aminated m-HfO₂(001) surface with bridging NH₂ and bridging OH coverages of 3.8 and 3.8 nm⁻², respectively, O atom (in CHO2; bonded to C, and to 2 Hf of the surface) of reacted HCOOH (split into CHO2 (on Hf) and H (on N)), surface concentration Γ = 0.95 nm⁻² | r2SCAN ΔSCF on r2SCAN+rVV10 geometries (remark: its lab check passed, but had no case like this; the surface is metastable, as it has a lower form; other products may be lower) | O 1s BE (vs. E_vac of the adsorbate-free surface, one-point calibration to experiment): 537.16 eV | ΔEB(O 1s) relative to the substrate line: 2.45 eV | ΔBE_initial(O 1s) vs. substrate peak: 1.47 eV | relaxation contribution to the O 1s chemical shift with respect to the substrate peak: 0.98 eV